First-principles data

NH2 adsorbed on bare Mo(110), coverage 0.89 per nm², intact by r2SCAN+rVV10 => shortest bond from adsorbate N to surface Mo 2.17 Å, maximum change in N–H bond length upon adsorption -0.010 Å